Relaxed structures from a DFT study of Pd at the coincidence interface of Cu(111) with Al-terminated wurtzite AlN(0001)

They can include metastable forms and reference structures, such as a clean host or a free molecule. Learned potentials proposed many of the starting structures, and made any amorphous part.

A periodic cell (Al36Cu90N36Pd), relaxed in r2SCAN with the first 31 atoms held:
163
Lattice="8.849 2.1896 0 -6.3207 6.5687 0 0 0 24.834" pbc="T T T"
Al -0.415 1.695 21.163
Al 2.532 2.424 21.188
Al 5.483 3.158 21.188
Al -2.521 3.887 21.188
Al 0.422 4.62 21.188
Al 3.372 5.347 21.188
Al -4.635 6.074 21.163
Al -1.684 6.802 21.188
Al 1.267 7.54 21.163
N 2.532 8.752 21.696
N -2.098 2.185 21.773
N 0.848 2.913 21.769
N 1.684 5.836 21.773
N 4.638 6.561 21.769
N -3.369 7.286 21.773
N -0.419 8.024 21.769
N 3.796 3.643 21.854
N -1.261 5.103 21.875
Cu 6.308 2.039 23.657
Cu -1.423 2.164 23.677
Cu 3.806 2.225 23.672
Cu 1.15 2.269 23.657
Cu 2.563 4.343 23.672
Cu 5.019 4.361 23.672
Cu 1.365 6.432 23.677
Cu 3.929 6.621 23.657
Cu -3.725 6.712 23.677
Cu 2.532 8.752 23.653
Cu -0.07 4.348 23.751
Cu -2.51 4.449 23.751
Cu -1.202 6.512 23.751
Cu -0.01 1.444 0.857
Cu 5.05 1.437 0.902
Cu 2.51 1.48 0.884
Cu -1.264 3.612 0.936
Cu 3.803 3.635 0.905
Cu 6.317 3.59 0.882
Cu 1.277 3.653 0.9
Cu -5.035 5.843 0.856
Cu -2.53 5.845 0.938
Cu 0.035 5.825 0.937
Cu 2.585 5.832 0.881
Cu 5.084 5.812 0.9
Cu 1.286 7.994 0.856
Cu 7.604 2.888 2.948
Cu 2.548 7.272 2.948
Cu 1.28 0.7 2.95
Cu -2.513 2.882 2.974
Cu 0.022 2.887 2.968
Cu 2.546 2.893 2.966
Cu 5.074 2.891 2.966
Cu -3.778 5.078 2.968
Cu -1.245 5.079 2.984
Cu 1.292 5.082 2.973
Cu 3.813 5.081 2.966
Cu -2.515 7.277 2.976
Cu 0.019 7.275 2.968
Cu 1.29 2.148 5.022
Cu -1.243 2.151 5.025
Cu 3.818 2.152 5.028
Cu 6.342 2.153 5.022
Cu -2.508 4.341 5.039
Cu 0.024 4.337 5.039
Cu 2.551 4.334 5.028
Cu 5.075 4.341 5.029
Cu -3.767 6.531 5.025
Cu -1.24 6.53 5.038
Cu 1.286 6.525 5.024
Cu 3.812 6.529 5.022
Cu 2.55 8.72 5.011
Cu 0.029 1.415 7.075
Cu 2.564 1.415 7.089
Cu 5.081 1.413 7.097
Cu -1.24 3.603 7.107
Cu 1.293 3.598 7.098
Cu 3.819 3.599 7.092
Cu 6.341 3.605 7.087
Cu -5.025 5.791 7.074
Cu -2.497 5.79 7.11
Cu 0.024 5.786 7.106
Cu 2.555 5.78 7.082
Cu 5.08 5.788 7.096
Cu 1.287 7.977 7.07
Cu 1.311 0.673 9.117
Cu 7.62 2.871 9.107
Cu -3.763 5.03 9.149
Cu 0.018 7.248 9.146
Cu 2.555 7.232 9.102
Cu -2.497 2.862 9.164
Cu 0.039 2.868 9.155
Cu 2.563 2.866 9.156
Cu 5.087 2.871 9.15
Cu -1.234 5.044 9.197
Cu 3.816 5.032 9.152
Cu 1.288 5.051 9.157
Cu -2.498 7.23 9.167
Cu 2.569 8.688 11.119
Cu -1.205 2.126 11.222
Cu 1.276 2.104 11.214
Cu 6.415 2.151 11.191
Cu -3.789 6.433 11.216
Cu 1.288 6.526 11.191
Cu 3.796 6.494 11.191
Cu -2.497 4.3 11.323
Cu 0.037 4.308 11.32
Cu 2.52 4.351 11.269
Cu 5.119 4.356 11.267
Cu -1.208 6.465 11.292
Pd 3.839 2.115 11.408
Al 2.963 0.773 13.595
Al 5.869 1.459 13.587
Al 8.835 2.196 13.613
Al 0.825 2.924 13.608
Al 3.784 3.625 13.588
Al -4.208 4.393 13.591
Al 6.713 4.385 13.602
Al -1.27 5.113 13.602
Al 1.686 5.822 13.593
N -0.443 1.708 14.247
N 3.377 5.35 14.231
N -4.633 6.101 14.229
N 1.25 7.535 14.229
N 2.501 2.447 14.282
N 5.472 3.163 14.262
N -2.534 3.9 14.253
N 0.412 4.624 14.254
N -1.691 6.808 14.263
Al 3.369 5.35 16.141
Al -4.635 6.087 16.144
Al 1.256 7.538 16.143
Al -0.431 1.706 16.156
Al 2.52 2.435 16.169
Al 5.473 3.163 16.157
Al -2.534 3.895 16.155
Al 0.416 4.62 16.156
Al -1.688 6.812 16.159
N 2.949 0.731 16.771
N 5.896 1.46 16.769
N 0.834 2.92 16.776
N 3.789 3.652 16.77
N 6.734 4.383 16.77
N -1.268 5.108 16.77
N 1.684 5.835 16.759
N 4.629 6.569 16.76
N 2.524 8.756 16.75
Al 0.842 2.918 18.673
Al 3.792 3.648 18.664
Al 6.74 4.38 18.67
Al -1.265 5.106 18.665
Al 1.684 5.834 18.664
Al 4.633 6.564 18.665
Al -3.369 7.294 18.67
Al -0.423 8.027 18.669
Al 2.528 8.754 18.658
N -0.423 1.702 19.261
N 2.534 2.432 19.285
N 5.473 3.164 19.286
N -2.527 3.895 19.286
N 0.416 4.621 19.287
N 3.37 5.344 19.285
N -4.633 6.077 19.26
N -1.683 6.804 19.288
N 1.262 7.536 19.259

A periodic cell (Al36Cu90N36Pd), relaxed in r2SCAN with the first 31 atoms held:
163
Lattice="8.849 2.1896 0 -6.3207 6.5687 0 0 0 24.834" pbc="T T T"
Al -0.415 1.695 21.163
Al 2.532 2.424 21.188
Al 5.483 3.158 21.188
Al -2.521 3.887 21.188
Al 0.422 4.62 21.188
Al 3.372 5.347 21.188
Al -4.635 6.074 21.163
Al -1.684 6.802 21.188
Al 1.267 7.54 21.163
N 2.532 8.752 21.696
N -2.098 2.185 21.773
N 0.848 2.913 21.769
N 1.684 5.836 21.773
N 4.638 6.561 21.769
N -3.369 7.286 21.773
N -0.419 8.024 21.769
N 3.796 3.643 21.854
N -1.261 5.103 21.875
Cu 6.308 2.039 23.657
Cu -1.423 2.164 23.677
Cu 3.806 2.225 23.672
Cu 1.15 2.269 23.657
Cu 2.563 4.343 23.672
Cu 5.019 4.361 23.672
Cu 1.365 6.432 23.677
Cu 3.929 6.621 23.657
Cu -3.725 6.712 23.677
Cu 2.532 8.752 23.653
Cu -0.07 4.348 23.751
Cu -2.51 4.449 23.751
Cu -1.202 6.512 23.751
Cu 5.045 1.443 0.901
Cu -0.016 1.451 0.857
Cu 2.504 1.486 0.883
Cu -1.269 3.619 0.936
Cu 3.799 3.64 0.904
Cu 6.311 3.596 0.882
Cu 1.272 3.659 0.9
Cu -5.04 5.849 0.856
Cu 0.03 5.832 0.937
Cu 2.579 5.838 0.882
Cu 5.079 5.819 0.899
Cu -2.536 5.851 0.936
Cu 1.282 8 0.857
Cu 7.594 2.901 2.948
Cu 2.538 7.285 2.949
Cu 1.27 0.713 2.95
Cu -2.524 2.895 2.973
Cu 0.012 2.9 2.968
Cu 2.536 2.904 2.967
Cu 5.063 2.902 2.966
Cu -3.788 5.09 2.967
Cu -1.256 5.093 2.984
Cu 1.281 5.094 2.973
Cu 3.802 5.093 2.964
Cu -2.525 7.288 2.974
Cu 0.008 7.288 2.968
Cu -1.259 2.172 5.024
Cu 1.274 2.167 5.022
Cu 3.804 2.168 5.027
Cu 6.328 2.172 5.022
Cu -2.522 4.359 5.038
Cu 0.007 4.355 5.04
Cu 2.534 4.351 5.027
Cu 5.059 4.359 5.027
Cu -3.782 6.547 5.024
Cu -1.254 6.547 5.04
Cu 1.269 6.543 5.024
Cu 3.796 6.545 5.019
Cu 2.534 8.739 5.01
Cu 0.003 1.441 7.075
Cu 2.542 1.439 7.082
Cu 5.065 1.436 7.096
Cu -1.26 3.629 7.117
Cu 1.27 3.622 7.101
Cu 3.798 3.623 7.086
Cu 6.32 3.631 7.082
Cu -5.046 5.812 7.067
Cu -2.514 5.816 7.111
Cu 0.005 5.807 7.114
Cu 2.535 5.804 7.08
Cu 5.064 5.814 7.092
Cu 1.267 7.998 7.07
Cu 1.28 0.696 9.102
Cu 5.053 2.897 9.147
Cu 7.581 2.889 9.103
Cu -3.787 5.069 9.143
Cu 3.804 5.07 9.141
Cu 2.531 7.261 9.103
Cu -2.525 2.887 9.166
Cu 0.016 2.888 9.162
Cu 2.542 2.895 9.151
Cu -1.267 5.083 9.213
Cu 1.284 5.083 9.162
Cu -2.525 7.279 9.165
Cu -0.009 7.27 9.152
Cu 2.539 8.725 11.118
Cu -1.256 2.118 11.205
Cu 1.309 2.087 11.2
Cu 6.336 2.177 11.195
Cu -3.794 6.506 11.21
Cu 3.775 6.538 11.191
Cu 1.281 6.594 11.208
Cu 3.808 2.156 11.281
Cu -2.577 4.331 11.306
Cu 2.584 4.341 11.264
Cu 5.07 4.346 11.277
Cu -1.282 6.588 11.309
Pd 0.033 4.341 11.428
Al 2.957 0.74 13.588
Al 0.819 2.935 13.602
Al 3.792 3.643 13.578
Al -4.206 4.382 13.591
Al 6.72 4.373 13.595
Al -1.247 5.091 13.608
Al 1.682 5.807 13.605
Al -0.425 8.013 13.594
Al 2.526 8.754 13.613
N -0.435 1.7 14.242
N 2.516 2.436 14.238
N 5.472 3.149 14.249
N -2.529 3.889 14.249
N 3.377 5.349 14.241
N -4.63 6.085 14.24
N -1.685 6.799 14.244
N 1.264 7.525 14.238
N 0.426 4.62 14.305
Al 2.526 2.429 16.145
Al 5.476 3.156 16.15
Al 3.371 5.346 16.147
Al -4.632 6.079 16.149
Al -1.684 6.805 16.149
Al -0.425 1.699 16.152
Al -2.53 3.888 16.153
Al 0.423 4.615 16.184
Al 1.264 7.531 16.15
N 0.845 2.908 16.774
N 3.791 3.643 16.762
N 6.737 4.375 16.765
N -1.269 5.104 16.774
N 1.691 5.833 16.775
N 4.634 6.562 16.763
N -3.367 7.296 16.761
N -0.422 8.022 16.764
N 2.528 8.752 16.753
Al 0.847 2.912 18.673
Al 3.793 3.643 18.66
Al 6.742 4.376 18.667
Al -1.265 5.104 18.668
Al 1.688 5.832 18.673
Al 4.636 6.56 18.666
Al -3.366 7.293 18.665
Al -0.422 8.024 18.667
Al 2.53 8.752 18.66
N -0.422 1.7 19.261
N 2.538 2.429 19.285
N 5.474 3.161 19.283
N -2.525 3.891 19.287
N 0.417 4.617 19.286
N 3.374 5.339 19.286
N -4.629 6.075 19.258
N -1.682 6.802 19.287
N 1.262 7.535 19.261

A periodic cell (Al36Cu90N36Pd), relaxed in r2SCAN with the first 31 atoms held:
163
Lattice="8.849 2.1896 0 -6.3207 6.5687 0 0 0 24.834" pbc="T T T"
Al -0.415 1.695 21.163
Al 2.532 2.424 21.188
Al 5.483 3.158 21.188
Al -2.521 3.887 21.188
Al 0.422 4.62 21.188
Al 3.372 5.347 21.188
Al -4.635 6.074 21.163
Al -1.684 6.802 21.188
Al 1.267 7.54 21.163
N 2.532 8.752 21.696
N -2.098 2.185 21.773
N 0.848 2.913 21.769
N 1.684 5.836 21.773
N 4.638 6.561 21.769
N -3.369 7.286 21.773
N -0.419 8.024 21.769
N 3.796 3.643 21.854
N -1.261 5.103 21.875
Cu 6.308 2.039 23.657
Cu -1.423 2.164 23.677
Cu 3.806 2.225 23.672
Cu 1.15 2.269 23.657
Cu 2.563 4.343 23.672
Cu 5.019 4.361 23.672
Cu 1.365 6.432 23.677
Cu 3.929 6.621 23.657
Cu -3.725 6.712 23.677
Cu 2.532 8.752 23.653
Cu -0.07 4.348 23.751
Cu -2.51 4.449 23.751
Cu -1.202 6.512 23.751
Cu -0.013 1.437 0.857
Cu 5.047 1.43 0.901
Cu 2.508 1.472 0.885
Cu -1.266 3.604 0.935
Cu 1.274 3.646 0.9
Cu 3.801 3.627 0.904
Cu 6.315 3.582 0.882
Cu -5.037 5.836 0.857
Cu -2.533 5.837 0.937
Cu 0.033 5.818 0.936
Cu 2.582 5.824 0.882
Cu 5.082 5.806 0.898
Cu 1.284 7.987 0.856
Cu 1.275 0.685 2.95
Cu 7.599 2.873 2.948
Cu 2.543 7.258 2.948
Cu -2.519 2.867 2.973
Cu 0.017 2.873 2.968
Cu 2.541 2.878 2.966
Cu 5.068 2.876 2.965
Cu -3.782 5.063 2.969
Cu -1.25 5.064 2.983
Cu 1.286 5.067 2.973
Cu 3.808 5.066 2.964
Cu -2.519 7.261 2.977
Cu 0.013 7.261 2.968
Cu -1.251 2.131 5.025
Cu 1.282 2.126 5.021
Cu 3.809 2.128 5.027
Cu 6.334 2.132 5.021
Cu -2.513 4.319 5.04
Cu 0.015 4.314 5.039
Cu 2.543 4.312 5.025
Cu 5.067 4.319 5.028
Cu -3.775 6.508 5.025
Cu -1.246 6.506 5.039
Cu 1.277 6.504 5.022
Cu 3.803 6.506 5.019
Cu 2.542 8.699 5.01
Cu 0.017 1.388 7.079
Cu 2.551 1.384 7.089
Cu 5.071 1.383 7.093
Cu -1.249 3.575 7.117
Cu 1.282 3.567 7.097
Cu 3.808 3.569 7.088
Cu 6.332 3.578 7.084
Cu 2.543 5.749 7.077
Cu -5.037 5.757 7.069
Cu -2.507 5.764 7.111
Cu 0.016 5.754 7.108
Cu 5.072 5.761 7.091
Cu 1.277 7.949 7.067
Cu 1.293 0.614 9.106
Cu 5.073 2.836 9.144
Cu 7.603 2.83 9.107
Cu -3.772 4.997 9.148
Cu 3.808 5.003 9.14
Cu 0.005 7.209 9.14
Cu 2.538 7.186 9.099
Cu -2.516 2.826 9.166
Cu 0.024 2.834 9.165
Cu 2.561 2.83 9.151
Cu -1.254 5.023 9.203
Cu 1.279 5.005 9.16
Cu -2.513 7.215 9.175
Cu 2.533 8.606 11.121
Cu -1.261 2.078 11.211
Cu 6.363 2.1 11.182
Cu -3.749 6.383 11.223
Cu 1.271 6.474 11.186
Cu 3.793 6.454 11.194
Pd 1.311 2.034 11.339
Cu 3.878 2.096 11.288
Cu -2.51 4.253 11.33
Cu 0.003 4.312 11.301
Cu 2.556 4.306 11.269
Cu 5.081 4.286 11.274
Cu -1.239 6.485 11.302
Al -0.003 0.029 13.614
Al 2.939 0.772 13.588
Al 5.89 1.462 13.593
Al 0.839 2.917 13.624
Al 3.787 3.658 13.59
Al -4.208 4.406 13.594
Al 6.717 4.396 13.602
Al -1.268 5.12 13.594
Al 1.693 5.837 13.594
N 5.471 3.168 14.249
N 0.418 4.63 14.244
N 3.378 5.368 14.243
N -4.636 6.106 14.245
N -1.697 6.823 14.241
N 1.263 7.548 14.235
N -0.447 1.72 14.263
N 2.532 2.456 14.282
N -2.533 3.91 14.252
Al 3.371 5.359 16.149
Al -1.688 6.819 16.148
Al 1.262 7.546 16.147
Al -0.431 1.712 16.164
Al 2.53 2.441 16.17
Al 5.474 3.17 16.152
Al -2.532 3.901 16.155
Al 0.419 4.626 16.151
Al -4.634 6.092 16.153
N -0.003 0.005 16.759
N 2.952 0.736 16.772
N 5.896 1.466 16.763
N -2.117 2.199 16.771
N 0.841 2.927 16.772
N 3.793 3.66 16.772
N -4.217 4.386 16.766
N -1.265 5.116 16.763
N 1.684 5.841 16.761
Al 0 0 18.663
Al 5.898 1.461 18.666
Al -2.109 2.194 18.671
Al 0.845 2.922 18.672
Al 3.794 3.652 18.665
Al -4.214 4.378 18.668
Al -1.263 5.11 18.661
Al 1.684 5.837 18.665
Al -3.366 7.298 18.671
N -0.422 1.707 19.26
N 2.536 2.436 19.285
N 5.474 3.166 19.286
N -2.524 3.899 19.286
N 0.416 4.624 19.286
N 3.37 5.348 19.285
N -4.631 6.081 19.261
N -1.681 6.807 19.287
N 1.261 7.539 19.259

A periodic cell (Al36Cu90N36Pd), relaxed in r2SCAN with the first 31 atoms held:
163
Lattice="8.849 2.1896 0 -6.3207 6.5687 0 0 0 24.834" pbc="T T T"
Al -0.415 1.695 21.163
Al 2.532 2.424 21.188
Al 5.483 3.158 21.188
Al -2.521 3.887 21.188
Al 0.422 4.62 21.188
Al 3.372 5.347 21.188
Al -4.635 6.074 21.163
Al -1.684 6.802 21.188
Al 1.267 7.54 21.163
N 2.532 8.752 21.696
N -2.098 2.185 21.773
N 0.848 2.913 21.769
N 1.684 5.836 21.773
N 4.638 6.561 21.769
N -3.369 7.286 21.773
N -0.419 8.024 21.769
N 3.796 3.643 21.854
N -1.261 5.103 21.875
Cu 6.308 2.039 23.657
Cu -1.423 2.164 23.677
Cu 3.806 2.225 23.672
Cu 1.15 2.269 23.657
Cu 2.563 4.343 23.672
Cu 5.019 4.361 23.672
Cu 1.365 6.432 23.677
Cu 3.929 6.621 23.657
Cu -3.725 6.712 23.677
Cu 2.532 8.752 23.653
Cu -0.07 4.348 23.751
Cu -2.51 4.449 23.751
Cu -1.202 6.512 23.751
Cu -0.025 1.46 0.856
Cu 2.495 1.495 0.882
Cu 5.036 1.451 0.9
Cu -1.278 3.628 0.936
Cu 3.79 3.65 0.905
Cu 6.302 3.606 0.882
Cu 1.263 3.67 0.9
Cu 0.021 5.84 0.937
Cu 2.57 5.847 0.882
Cu 5.069 5.827 0.899
Cu -5.05 5.858 0.856
Cu -2.546 5.86 0.936
Cu 1.273 8.011 0.856
Cu 7.577 2.92 2.949
Cu 2.52 7.303 2.948
Cu 1.252 0.732 2.95
Cu -2.541 2.913 2.972
Cu -0.005 2.919 2.967
Cu 2.519 2.924 2.965
Cu 5.047 2.92 2.965
Cu -3.807 5.108 2.966
Cu -1.274 5.111 2.983
Cu 1.263 5.113 2.975
Cu 3.785 5.111 2.965
Cu -2.543 7.307 2.974
Cu -0.009 7.306 2.967
Cu -1.283 2.2 5.023
Cu 1.249 2.196 5.021
Cu 3.777 2.197 5.026
Cu 6.305 2.197 5.022
Cu 8.83 2.194 5.011
Cu -2.55 4.387 5.038
Cu -0.02 4.383 5.039
Cu 2.51 4.38 5.027
Cu 5.035 4.386 5.025
Cu -3.808 6.574 5.022
Cu -1.279 6.574 5.039
Cu 1.244 6.571 5.027
Cu 3.769 6.572 5.021
Cu -0.028 1.473 7.069
Cu 2.51 1.473 7.078
Cu 5.029 1.475 7.091
Cu -1.296 3.665 7.11
Cu 1.237 3.663 7.098
Cu 3.765 3.663 7.085
Cu 6.288 3.666 7.08
Cu -5.076 5.847 7.072
Cu -0.027 5.845 7.117
Cu 2.499 5.841 7.087
Cu 5.027 5.849 7.093
Cu -2.546 5.852 7.109
Cu 1.236 8.034 7.078
Cu 1.239 0.745 9.105
Cu -0.029 2.934 9.143
Cu 2.503 2.934 9.135
Cu 5.007 2.948 9.146
Cu 7.541 2.936 9.108
Cu -3.814 5.112 9.145
Cu 3.753 5.115 9.147
Cu -0.066 7.326 9.146
Cu 2.503 7.31 9.108
Cu -2.569 2.932 9.164
Cu -1.296 5.12 9.211
Cu 1.233 5.119 9.18
Cu -2.565 7.317 9.164
Cu -0.019 0.053 11.127
Cu -1.285 2.204 11.198
Cu 1.242 2.183 11.188
Cu 6.262 2.272 11.202
Cu -3.847 6.564 11.21
Cu 3.777 6.582 11.191
Cu 3.753 2.193 11.272
Cu -0.041 4.345 11.308
Cu -2.57 4.376 11.317
Cu 2.508 4.351 11.264
Cu 5.016 4.409 11.279
Cu -1.366 6.583 11.323
Pd 1.212 6.626 11.334
Al 0.842 2.905 13.594
Al 3.802 3.629 13.576
Al -4.193 4.364 13.592
Al 6.732 4.361 13.594
Al -1.253 5.088 13.596
Al 1.695 5.818 13.629
Al -3.346 7.296 13.592
Al -0.392 7.987 13.596
Al 2.537 8.733 13.63
N -0.422 1.686 14.241
N 2.533 2.42 14.245
N 5.486 3.13 14.24
N 3.389 5.334 14.245
N -4.614 6.07 14.241
N -1.67 6.791 14.25
N -2.518 3.876 14.252
N 0.427 4.599 14.259
N 1.282 7.525 14.288
Al 2.537 2.419 16.148
Al 5.485 3.144 16.146
Al 3.381 5.336 16.15
Al -0.416 1.69 16.152
Al -2.522 3.879 16.154
Al 0.428 4.604 16.159
Al -4.622 6.069 16.152
Al -1.674 6.798 16.153
Al 1.273 7.526 16.179
N 0.852 2.903 16.767
N 3.802 3.634 16.762
N 6.745 4.365 16.764
N -1.257 5.094 16.768
N 1.695 5.816 16.771
N -6.308 6.558 16.764
N 4.642 6.553 16.766
N -3.358 7.287 16.764
N -0.418 8.016 16.774
Al 0.851 2.909 18.669
Al 3.799 3.638 18.66
Al 6.746 4.371 18.666
Al -1.259 5.098 18.664
Al 1.69 5.823 18.671
Al -6.312 6.56 18.666
Al 4.641 6.556 18.668
Al -3.361 7.288 18.666
Al -0.42 8.02 18.673
N -0.417 1.698 19.261
N 2.541 2.425 19.284
N 5.478 3.158 19.286
N -2.52 3.887 19.286
N 0.421 4.612 19.287
N 3.377 5.335 19.285
N -4.624 6.071 19.261
N -1.678 6.796 19.288
N 1.267 7.529 19.259

A periodic cell (Al36Cu90N36Pd), relaxed in r2SCAN with the first 31 atoms held:
163
Lattice="8.849 2.1896 0 -6.3207 6.5687 0 0 0 24.834" pbc="T T T"
Al -0.415 1.695 21.163
Al 2.532 2.424 21.188
Al 5.483 3.158 21.188
Al -2.521 3.887 21.188
Al 0.422 4.62 21.188
Al 3.372 5.347 21.188
Al -4.635 6.074 21.163
Al -1.684 6.802 21.188
Al 1.267 7.54 21.163
N 2.532 8.752 21.696
N -2.098 2.185 21.773
N 0.848 2.913 21.769
N 1.684 5.836 21.773
N 4.638 6.561 21.769
N -3.369 7.286 21.773
N -0.419 8.024 21.769
N 3.796 3.643 21.854
N -1.261 5.103 21.875
Cu 6.308 2.039 23.657
Cu -1.423 2.164 23.677
Cu 3.806 2.225 23.672
Cu 1.15 2.269 23.657
Cu 2.563 4.343 23.672
Cu 5.019 4.361 23.672
Cu 1.365 6.432 23.677
Cu 3.929 6.621 23.657
Cu -3.725 6.712 23.677
Cu 2.532 8.752 23.653
Cu -0.07 4.348 23.751
Cu -2.51 4.449 23.751
Cu -1.202 6.512 23.751
Cu -0.019 1.449 0.856
Cu 5.041 1.442 0.9
Cu 2.5 1.485 0.882
Cu -1.273 3.617 0.935
Cu 3.795 3.639 0.904
Cu 6.308 3.595 0.881
Cu 1.268 3.659 0.899
Cu -5.044 5.848 0.855
Cu -2.54 5.85 0.936
Cu 0.026 5.83 0.937
Cu 2.576 5.837 0.881
Cu 5.075 5.818 0.898
Cu 1.277 7.999 0.856
Cu 1.262 0.71 2.948
Cu 7.587 2.899 2.947
Cu 2.529 7.283 2.947
Cu -2.531 2.893 2.97
Cu 0.005 2.898 2.966
Cu 2.528 2.903 2.964
Cu 5.056 2.9 2.964
Cu -3.796 5.087 2.966
Cu -1.264 5.09 2.983
Cu 1.273 5.093 2.971
Cu 3.795 5.091 2.963
Cu -2.533 7.286 2.973
Cu 0 7.286 2.967
Cu -1.269 2.169 5.022
Cu 1.263 2.162 5.018
Cu 3.791 2.166 5.024
Cu 6.317 2.169 5.019
Cu -2.534 4.356 5.038
Cu -0.004 4.352 5.037
Cu 2.523 4.35 5.022
Cu 5.049 4.357 5.023
Cu -3.793 6.543 5.022
Cu -1.267 6.544 5.038
Cu 1.256 6.541 5.022
Cu 3.783 6.544 5.018
Cu 2.524 8.734 5.009
Cu -0.009 1.435 7.072
Cu 2.532 1.432 7.08
Cu 5.052 1.434 7.09
Cu -1.277 3.626 7.111
Cu 1.256 3.614 7.089
Cu 3.783 3.621 7.078
Cu 6.303 3.631 7.077
Cu -5.061 5.809 7.073
Cu -2.531 5.81 7.113
Cu -0.011 5.804 7.109
Cu 2.516 5.798 7.075
Cu 5.043 5.813 7.09
Cu 1.253 7.997 7.07
Cu 1.276 0.705 9.1
Cu -0.008 2.89 9.149
Cu 2.528 2.889 9.14
Cu 5.031 2.894 9.138
Cu 7.55 2.901 9.095
Cu 3.775 5.059 9.138
Cu 2.512 7.234 9.094
Cu -0.021 7.264 9.146
Cu -2.554 2.894 9.161
Cu -3.804 5.067 9.154
Cu -1.278 5.075 9.213
Cu 1.249 5.058 9.158
Cu -2.529 7.271 9.165
Cu -1.288 2.183 11.201
Cu 1.276 2.17 11.198
Cu 6.269 2.161 11.188
Cu -3.771 6.514 11.215
Cu 1.22 6.499 11.201
Cu 3.783 6.488 11.198
Pd 2.511 8.713 11.216
Cu 3.779 2.149 11.277
Cu -2.549 4.334 11.324
Cu -0.011 4.331 11.317
Cu 2.51 4.335 11.274
Cu 5.042 4.34 11.27
Cu -1.277 6.538 11.32
Al 2.966 0.738 13.597
Al 0.836 2.918 13.599
Al 3.796 3.645 13.574
Al -4.201 4.387 13.6
Al 6.729 4.378 13.598
Al -1.26 5.103 13.598
Al 1.696 5.82 13.598
Al -0.414 8.01 13.601
Al -6.317 6.565 13.655
N 2.528 2.434 14.245
N 5.48 3.151 14.243
N 3.383 5.35 14.244
N -0.43 1.708 14.258
N -2.525 3.892 14.254
N 0.424 4.616 14.254
N -4.617 6.086 14.259
N -1.678 6.805 14.255
N 1.267 7.523 14.259
Al 2.533 2.429 16.149
Al 5.481 3.158 16.148
Al 3.376 5.347 16.149
Al -0.422 1.703 16.161
Al -2.526 3.889 16.156
Al 0.425 4.615 16.155
Al -4.625 6.079 16.162
Al -1.679 6.807 16.156
Al 1.266 7.531 16.162
N 0.85 2.915 16.77
N 3.796 3.645 16.763
N 6.739 4.376 16.769
N -1.26 5.104 16.769
N 1.691 5.827 16.769
N -6.317 6.564 16.759
N 4.638 6.561 16.77
N -3.362 7.298 16.77
N -0.42 8.026 16.77
Al 0.85 2.915 18.67
Al 3.796 3.644 18.66
Al 6.743 4.377 18.669
Al -1.26 5.104 18.664
Al 1.688 5.83 18.669
Al 4.639 6.56 18.67
Al -3.363 7.294 18.67
Al -0.421 8.025 18.67
Al 2.532 8.753 18.664
N -0.419 1.702 19.26
N 2.539 2.43 19.285
N 5.476 3.162 19.285
N -2.522 3.892 19.287
N 0.419 4.617 19.287
N 3.374 5.34 19.285
N -4.627 6.076 19.26
N -1.679 6.801 19.287
N 1.265 7.533 19.26
